r²SCAN+rVV10 gives zirconium nitride bromide (space group #166) a monolayer thickness between outermost atomic centers of 6.56 angstrom, a lattice strain on going from bulk to free-standing monolayer of 0.0 %, a d_interlayer (bulk) of 9.78 angstrom and a shortest interlayer contact of 3.85 angstrom.

DFT-r2SCAN gives PrCuIn(11-21) surface (space group #189) (top layer half a layer of CuIn, then 2 Cu) a workfunction of 3.5 eV.

DFT-r2SCAN predicts that Ti on Hf's site next to interstitial O in HfO2 (space group Pca21) (remark: the host may rearrange around O_i(+2)) has a binding energy E_b (positive if bound) for Ti_Hf⁰ + Oᵢ⁺² → (Ti_Hf–Oᵢ)⁺² of 0.58 eV.

DFT-r2SCAN gives MgNiGe(001) surface (space group #62) (top layer Mg, then Ge) an E_surf of 1.3 J/m2.

r²SCAN with HSE06 band edges gives interstitial O in LiTa3O8 (space group C2/c) a charge-state transition level (−2/0) referenced to the VBM of 2.38 eV and a charge-state transition level (−2/0) under the CBM of 2.56 eV.

DFT-HSE06 predicts that the Cd_Ga–Si_Ga center in 3C-gallium monophosphide (remark: shallow levels aren't counted) has an equilibrium charge state over the whole gap of 0 e.

DFT-HSE06 predicts that a Seᵢ center in wurtzite zinc monoselenide has a charge-state transition level (+1/+2) referenced to the VBM of 0.02 eV, a charge-state transition level (+1/+2) under the CBM of 2.43 eV, a charge-state transition level (0/+1) referenced to the VBM of 0.49 eV and a charge-state transition level (0/+1) under the CBM of 1.96 eV.

DFT-HSE06 predicts that an Oᵢ center in 3R-copper aluminum dioxide has a charge-state transition level (0/+1) referenced to the VBM of 0.84 eV, a charge-state transition level (0/+1) under the CBM of 2.64 eV, a charge-state transition level (−1/0) referenced to the VBM of 1.91 eV, a charge-state transition level (−1/0) under the CBM of 1.58 eV, a charge-state transition level (−2/−1) referenced to the VBM of 2.41 eV and a charge-state transition level (−2/−1) under the CBM of 1.08 eV.

r²SCAN+rVV10 with HSE06 band edges predicts that a Mg_In center in Bi₄In₂S₉ (space group #165) (optimal growth conditions for forming the defect) has a formation energy with the Fermi level at midgap of -0.04 eV.

r²SCAN+rVV10 with HSE06 band edges predicts that a Teᵢ center in Cd₈Te₇Se (space group #216) (optimal growth conditions for forming the defect) has a formation energy in the +2 charge state with the Fermi level at the valence band maximum of 1.46 eV, a formation energy in the +1 charge state with the Fermi level at the valence band maximum of 1.24 eV and a formation energy in the 0 charge state with the Fermi level at the valence band maximum of 1.53 eV.

DFT-r2SCAN predicts that europium digermanide(001) surface (space group #65) (top layer Eu, then 2 Ge) has a workfunction of 3.3 eV.

r²SCAN with HSE06 band edges predicts that C on O's site in NaGaO2 (space group Pna21) (site 4a at 0.04 0.59 0.36, in the growth that favours it most) (remark: further charges may be stable) has a formation energy in the +2 charge state with the Fermi level at the valence band maximum of -0.26 eV, a formation energy in the +1 charge state with the Fermi level at the valence band maximum of 2.03 eV, a formation energy in the 0 charge state with the Fermi level at the valence band maximum of 3.86 eV, a formation energy in the -1 charge state with the Fermi level at the valence band maximum of 7.70 eV and a formation energy in the -2 charge state with the Fermi level at the valence band maximum of 13.07 eV.

DFT-r2SCAN gives a random mixed crystal of Cu₂Hg₀.₂₅Mn₀.₇₅SnS₄ (space group #121) an average magnitude of the local Mn spin moment (atomic spheres) of 4.16 μ_B.

r²SCAN+rVV10 with HSE06 band edges gives a C_P center in WZ indium monophosphide (optimal growth conditions for forming the defect) a formation energy in the 0 charge state with the Fermi level at the valence band maximum of 3.02 eV and a formation energy in the -1 charge state with the Fermi level at the valence band maximum of 3.08 eV.

DFT-r2SCAN gives the (101) surface of La2Y2Sn2O (space group I4/mmm) (ending in half a plane of YO over La) a workfunction of 2.5 eV.

r²SCAN+U gives MgFeCrO₄(101) surface (space group #74) (top layer half a layer of Fe, then Mg) a depth of empty surface states below the conduction band minimum of 0.98 eV and a direction-averaged surface stress (tensile positive) of -1.1 N/m.

DFT-r2SCAN gives YRh₂Ge₂(001) surface (space group #139) (top layer half a layer of Y, then Ge) an E_surf of 1.3 J/m2.

r²SCAN+rVV10 with HSE06 band edges gives a Vac_Se center in palladium diselenide (space group #14) (optimal growth conditions for forming the defect) a formation energy with the Fermi level at midgap of 1.94 eV.

DD-RSH-CAM predicts that Nb on W's site in Na3Ag3W2O6F6 (space group R-3) (remark: further charges may be stable) has a charge-state transition level (−1/0) referenced to the VBM of 2.05 eV and a charge-state transition level (−1/0) under the CBM of 4.06 eV.

DFT-HSE06 predicts that a (111) slab of vacancy-ordered double perovskite rubidium hexaiodoplatinate(IV) (top layer RbI₃, then Pt, from the bulk band edges) has an ionization energy of 6.0 eV.

r²SCAN with HSE06 band edges predicts that a Zr_Nd center in KNaNdTaO₅ (space group #129) (remark: further charges may be stable) has a ZPL for capture of a valence-band hole (initial charge state 0) of 4.03 eV, a Franck–Condon shift for hole capture at charge 0 of 0.93 eV, an average phonon energy for hole capture in charge state 0 of 63 meV, a lower limit of the Huang-Rhys parameter for hole capture at q = 0 of 14.8, a ΔE_b (classical, nonradiative hole capture, q = 0) of 2.56 eV and a peak emission energy E_em for hole capture at charge 0 (if radiative) of 3.09 eV.

DFT-r2SCAN gives barium cyanate(10-110) surface (space group #167) (top layer O, then N) a filled surface-state position with respect to the VB maximum of 0.46 eV and a direction-averaged surface stress (tensile positive) of 0.0 N/m.

r²SCAN with HSE06 band edges gives a Ba_La center in Ba₂LaTaO₆ (space group #12) a ZPL (e⁻ capture at q = 0) of 4.10 eV, a relaxation energy for electron capture in charge state 0 of 1.41 eV, an average phonon energy ⟨ħω⟩ for electron trapping at a defect of charge 0 of 50 meV, a classical activation energy for non-radiative electron capture by a centre of charge 0 of 1.27 eV, an emission peak energy for radiative electron capture in charge state 0 of 2.68 eV and a photoluminescence linewidth at 300 K for recombination of a conduction-band electron with the defect in charge state 0 of 0.72 eV.

r²SCAN+U predicts that K₂Fe(SO₄)₂·6H₂O Tutton salt(001) surface (top layer H (out of OH₂), then H, OH (out of OH₂), 2 O, H, K, SO₂H, O, H, FeO₂, H, O, SO₂H, K, H, 2 O, OH₂, H, H, OH₂ and 2 O) has a local magnetic moment of the topmost Fe atoms of 3.49 μ_B.

r²SCAN with HSE06 band edges gives a Tm_Mg center in MgGa₂SiAs₄ (space group #121) (optimal growth conditions for forming the defect) a formation energy with the Fermi level at midgap of 1.96 eV.

DFT-r2SCAN predicts that the (100) surface of Cr3S4-type FeTi2S4 (space group C2/m) (ending in half a plane of Fe over S) has an out-of-plane displacement of outer iron atoms (positive away from the slab centre) of -0.60 angstrom.

DFT-r2SCAN gives a neutral B vacancy in Nb4BC2 (space group Cmcm) (B-rich) an unrelaxed defect formation energy of 2.35 eV and a change in net magnetisation of 0.0 μ_B.

r²SCAN with HSE06 band edges gives a Cuᵢ center in Ge(SO₃)₂ (space group #14) (optimal growth conditions for forming the defect) a formation energy in the +2 charge state with the Fermi level at the valence band maximum of -2.42 eV, a formation energy in the +1 charge state with the Fermi level at the valence band maximum of -1.15 eV, a formation energy in the 0 charge state with the Fermi level at the valence band maximum of 3.42 eV and a formation energy in the -1 charge state with the Fermi level at the valence band maximum of 6.98 eV.

DFT-r2SCAN gives the (21-31) surface of Zn2SiO4 (space group R-3) (ending in Zn over Zn and 3 O, from the bulk band edges) an ionization energy of 7.3 eV.

DFT-r2SCAN predicts that Pd₃Ga₇(100) surface (space group #229) (top layer half a layer of Ga, then PdGa₄) has a workfunction of 4.3 eV.

DFT-HSE06 predicts that a Ge_La center in A-type lanthanum sesquioxide (remark: shallow levels aren't counted) has an upper limit of the stable charge-state range of 1 e and a min. stable charge state of -3 e.

r²SCAN+rVV10 predicts that BaIr₂F₁₂ (space group #2) has a monolayer electron affinity of 7.64 eV, a monolayer thickness between outermost atomic centers of 7.62 angstrom, a d_interlayer (bulk) of 8.49 angstrom and a shortest interlayer contact of 2.77 angstrom.